First-principles data

According to r²SCAN+rVV10, Nb4WSe10 in R3m has a bulk modulus of 46 GPa.

According to r2SCAN, CuNbSe2 in P63mc, No. 186 has a bulk modulus of 106 GPa.

According to r2SCAN, Sr2Pd6Bi in C2/m, No. 12 has a bulk modulus of 90 GPa.

At the r²SCAN+rVV10 level, Ba2CaAl2Sb4 in C2/m, No. 12 shows a bulk modulus of 38 GPa.

At the r²SCAN+rVV10 level, tetragonal CsAuBr3 perovskite in I4/mmm shows a bulk modulus of 20 GPa.

According to r2SCAN, MgInGa in Amm2, No. 38 has a bulk modulus of 50 GPa.

At the r2SCAN level, La3NiRh2In2Sn in Amm2, No. 38 shows a bulk modulus of 89 GPa.

According to r2SCAN, Zr2CAs in P63/mmc has a bulk modulus of 170 GPa.

According to r2SCAN, NASICON Na4Zr2Si3O12 has a bulk modulus of 102 GPa.

At the r2SCAN level, MnSn2 in I4/mcm, No. 140 shows a bulk modulus of 56 GPa.

According to r2SCAN, Ag2ZrAl in Fm-3m, No. 225 has a bulk modulus of 124 GPa.

At the r2SCAN level, Ca3Pt2P4 in C2/m shows a bulk modulus of 93 GPa.

At the r2SCAN level, Ca3Ag2Al in P4/mmm, No. 123 shows a bulk modulus of 40 GPa.

According to r2SCAN, WNi2Pt2 in C2/m has a bulk modulus of 277 GPa.

According to r2SCAN, SnB2S4 in P21/c, No. 14 has a bulk modulus of 38 GPa.

At the r2SCAN level, Sr4PtAu in P4/mmm, No. 123 shows a bulk modulus of 31 GPa.

According to r²SCAN+rVV10, BaBi3 in Pm-3m, No. 221 has a bulk modulus of 45 GPa.

At the r2SCAN level, Cr2RhB2 in Immm, No. 71 shows a bulk modulus of 188 GPa.

According to r2SCAN, Rb2AuH3 in C2/c, No. 15 has a bulk modulus of 12 GPa.

According to r²SCAN+rVV10, Na2C6O4Br2·4H2O in P-1, No. 2 has a bulk modulus of 27 GPa.

At the r2SCAN level, SrIr2Al10 in Cmcm shows a bulk modulus of 119 GPa.

At the r2SCAN level, V3Ni4Pt in I4/mmm, No. 139 shows a bulk modulus of 228 GPa.

At the r²SCAN+rVV10 level, C10H10K2O8S2 in P21/c, No. 14 shows a bulk modulus of 21 GPa.

According to r2SCAN, HfMn6Sn6 in P6/mmm has a bulk modulus of 66 GPa.

At the r2SCAN level, PtAuSn4 in P4/mmm, No. 123 shows a bulk modulus of 87 GPa.

At the r2SCAN level, CuNb2O6 in Pbcn, No. 60 shows a bulk modulus of 132 GPa.

At the r2SCAN level, LaY3Cu4 in P4/mmm, No. 123 shows a bulk modulus of 69 GPa.

At the r2SCAN level, Y5ZnIn4 in P4/mmm, No. 123 shows a bulk modulus of 63 GPa.

According to r2SCAN, Y3Pt2CuIn3 in P-62m, No. 189 has a bulk modulus of 101 GPa.

According to r2SCAN, V2Co3Ir3 in Pmmm, No. 47 has a bulk modulus of 244 GPa.

At the r²SCAN+rVV10 level, Ta3SeI7 in P63mc, No. 186 shows a bulk modulus of 32 GPa.

According to r2SCAN, ScMn2Pt9 in P4/mmm, No. 123 has a bulk modulus of 224 GPa.